Calculated properties

r2SCAN on HSE06 geometries predicts that a silicon interstitial complexed with substitutional tin (Siᵢ–Sn(Si)) in Si (charge +1, spin 1/2, about Cs symmetry, nucleus: Si with 6 Si at 2.43 to 2.77 Å and 1 Sn at 2.68 Å, part of the defect and with the most spin) (remark: this charge is never the stable one; the isotropic part lacks core polarization) has an isotropic part of the ²⁹Si hyperfine tensor of -79.4 MHz and an anisotropic ²⁹Si hyperfine constant b (A∥ = a + 2b) of -27.7 MHz.
r2SCAN on HSE06 geometries predicts that Ti on Si's site next to interstitial H in β-Si3N4 in P63/m (charge 0, spin 1/2, about Cs symmetry, nucleus: Si with 4 N at 1.67 to 1.75 Å, 3.02 Å from the atom with the most spin, mean of 2 alike) (remark: the isotropic part lacks core polarization) has an isotropic part of the ²⁹Si hyperfine tensor of -20.3 MHz and an anisotropic ²⁹Si hyperfine constant b (A∥ = a + 2b) of -1.45 MHz.
r2SCAN on HSE06 geometries gives the oxygen interstitial complexed with a carbon interstitial (Oᵢ–Cᵢ) in 4H-SiC (4H polytype, charge +1, spin 1/2, about Cs symmetry, nucleus: Si with 4 C at 1.86 to 1.88 Å, 2.76 Å from the atom with the most spin, mean of 2 alike) (remark: the isotropic part lacks core polarization) an isotropic part of the ²⁹Si hyperfine tensor of -98.3 MHz and an anisotropic ²⁹Si hyperfine constant b (A∥ = a + 2b) of -6.39 MHz.
DD-PBE0 on HSE06 geometries gives a nitrogen substitutional on oxygen complexed with a carbon substitutional on oxygen (N(O)–C(O)) in low quartz (SiO₂) (charge 0, spin 1/2, about C1 symmetry, nucleus: Si with 3 O at 1.62 to 1.64 Å and 1 C at 1.86 Å, 1.86 Å from the atom with the most spin) (remark: the isotropic part lacks core polarization) an isotropic part of the ²⁹Si hyperfine tensor of 51.3 MHz and an anisotropic ²⁹Si hyperfine constant b (A∥ = a + 2b) of -1.74 MHz.